Simulation summary

DFT (PBEsol) run on Mn1 O6 Pb1 W1 (P312, no. 149), spiral magnetic structure, 90° turn angle finished: net spin moment = 0.00 μB per atom
MS2 run on Ge1 Mn1 Rh1 Zr1 (F-43m, no. 216) finished: reciprocal of the direction-averaged inverse hole effective mass = 0.353 m_e
r2SCAN+rVV10 run on r-boron nitride (R3m, no. 160), at p = 3 GPa finished: conduction-band effective mass = 0.46 m_e
LAK run on S5 Sn3 Te3 Zr1 (P3m1, no. 156) finished: N(E) within ~0.4 eV of E_F = 0.199 states/eV per atom
r2SCAN+D3(BJ) run on nitrogen (N) (C2/m, no. 12), at p = 1 GPa finished: volume = 17.0 Å^3/atom
RPA@r2SCAN run on IrRh7 (Fm-3m) finished: ΔH_f = -0.03 eV/atom
DFT (r2SCAN) run on Ag1 Pt1 Sr2 (R3m, no. 160) (remark: doubtful) finished: ⟨v_F⟩ = 4.761 10⁵ m/s
PBEsol+D3(BJ) run on Cl8 K1 Na1 Tl2 (I-4, no. 82), under uniaxial strain of -3% in the [100] direction, other dimensions fixed finished: conduction-band effective mass = 0.52 m_e
PBEsol+DMFT run on Al3 Co2 (P-3m1, no. 164) finished: largest long-lived d-shell local moment in the paramagnetic state = 0.173 Bohr magnetons, largest instantaneous d-shell magnetic moment = 1.333 Bohr magnetons, quasiparticle mass renormalisation = 1.338
DFT (PBEsol) run on Cd1 Pb4 S1 Se4 (I4/m, no. 87) finished: volume = 26.7 Å^3/atom
HSEsol run on Sn2 Te3 (R-3m, no. 166), with the lattice vectors of Pt2Te3 (remark: doubtful) finished: N(E) within ~0.2 eV of E_F = 0.295 states/eV per atom
r2SCAN+D3(BJ) run on Br10 Cs1 P2 Rb3 (Pmm2, no. 25), at p = 0.5 GPa finished: reciprocal of the direction-averaged inverse hole effective mass = 1.597 m_e
PBEsol+DMFT run on Ga1 Ir1 Li1 Ni1 (F-43m, no. 216), with the lattice vectors of MgIrNiGa finished: largest long-lived d-shell local moment in the paramagnetic state = 0.126 Bohr magnetons, largest instantaneous d-shell magnetic moment = 1.003 Bohr magnetons, quasiparticle mass renormalisation = 1.377
DFT (PBEsol) run on Ag2 Pt1 Sc1 (P4/mmm, no. 123) finished: incompressibility = 135 GPa
MACE-MPA-0 (machine-learned potential) run on MgNiN (P4/mmm) finished: incompressibility = 120 GPa
DFT (PBEsol) run on Bi1 In1 S2 (C2/m, no. 12), at p = 6 GPa finished: distance from S to its farthest first-shell neighbor = 2.691 Å, change in cell volume = -10.51 %